We ran r²SCAN+rVV10 on a gain peak (mostly the O-H stretch of hydrogen-bonded OH bonded to two Al; the lower in wavenumber of 2 such) in the infrared difference spectrum (after less before, reacting groups only, field normal to the surface, 20 cm-1 line width) of the step O-H* + SiCl4 → O-SiCl3* + HCl on hydroxylated α-Al2O3(0001) surface with 15.3 bridging OH groups per nm² (A_cell = 1.4 nm²) (remark: not checked against measurements; the product may have lower forms) and found that its IR intensity gain per cell, expressed as a single line of equal peak height is 130 km/mol.
When a gain peak (mostly the bend of CH bonded to two C and Ru; the highest in wavenumber of 3 such) in the infrared difference spectrum (after less before, reacting groups only, field normal to the surface, 20 cm-1 line width) of the step RuCp2 → C10H9Ru* + H* (RuCp2 dissociates at a C-H bond of a ring) on Ir(111) with 0.25 ML of O in fcc hollows, (2×2) (A_cell = 1.0 nm²) is calculated with r²SCAN+rVV10 (remark: not checked against measurements; the product may have lower forms), the IR intensity gain per cell, expressed as a single line of equal peak height is 2.4 km/mol.